RPBE on r2SCAN geometries predicts that Cu at an Zr site in a-Ru50Zr50 (unweighted average over sites) (remark: the same calculation in r2SCAN missed its lab check; a learned potential made the glass; only 1 site gave a value; sites were chosen for an easy hop of the host's atom) has an activation energy of the vacancy hop relative to Zr's own (barrier difference less binding) of 0.10 eV.

PBEsol on r2SCAN geometries predicts that Rh on Zr's site in amorphous Ru50Zr50 (mean over sites) (remark: the same calculation in r2SCAN missed its lab check; a learned potential made the glass; some hops end in hardly any well; only 1 site gave a value; sites were chosen for an easy hop of the host's atom) has an activation energy of the vacancy hop relative to Zr's own (barrier difference less binding) of 0.18 eV.